Within HSE06 on r²SCAN geometries, an O atom (bonded to 4 In; 3.77 Å from the defect) at interstitial H (charge +1; as a hydroxyl; nearest metals Zn at 2.4 Å, Ga at 2.5 Å, In at 2.6 Å, In at 2.7 Å and In at 2.7 Å) in a-In–Ga–Zn–O with cation ratio In:Ga:Zn = 2:1:1 (remark: such values missed their lab check; a learned potential made the glass) is found to have a ¹⁷O C_Q of -2.70 MHz. An O atom (bonded to 3 Ga; 3.82 Å from the defect) at an O vacancy (charge +2; the missing O was bonded to 3 Ga; nearest metals Ga at 2.2 Å, Ga at 2.4 Å, Ga at 2.7 Å, Ga at 3.4 Å and Ga at 3.5 Å) in Ga₂O₃ with an amorphous structure was studied in HSE06 on r²SCAN geometries (remark: such values missed their lab check; a learned potential made the glass), where its ¹⁷O C_Q equals 5.55 MHz.